Computed values

HSE06 at r²SCAN's lattice gives Ba on Hf's site next to C on O's site in monoclinic HfO2 in P21/c (charge +2, at a 3-fold site of O, C1 symmetry) (remark: the structure may be metastable in r2SCAN) an average C–O bond length over 2 bonds to the defect C of 1.302 Å.